Simulation summary

Crystal, Space group, System, Functional, Theoretical band-gap energy [eV]
Zr2PtSi2, #127, "(100) facet, thickness t = 12.7 Å", r2SCAN, 0.0
RbInSbH, #160, -, HSE06, 1.4
La5P4Sb, #12, -, HSE06, 0.0
WRu3SiGe, #139, -, r2SCAN, 0.0